Computed values

| Crystal | Symmetry | Theory | Result |
|---|---|---|---|
| monoclinic Cs2GeB4S9 | No. 5 | r2SCAN with spin–orbit coupling | valence spin splitting 0.00 meV; conduction spin splitting 0.00 meV |
| monoclinic In8Te12S3 | No. 15 | r2SCAN with spin–orbit coupling | valence spin splitting 0.00 meV; valence spin splitting coefficient α 0.00 eV Å; conduction spin splitting 0.00 meV; conduction spin splitting coefficient α 0.00 eV Å |
| Ce2O(PO4)2 | Cmce | r2SCAN with spin–orbit coupling | valence spin splitting 0.00 meV; valence spin splitting coefficient α 0.00 eV Å; conduction spin splitting 0.00 meV; conduction spin splitting coefficient α 0.00 eV Å |
| orthorhombic Ca6Br5Cl7 | No. 38 | r2SCAN with spin–orbit coupling | valence spin splitting 0.00 meV; valence spin splitting coefficient α 0.05 eV Å; conduction spin splitting 0.00 meV |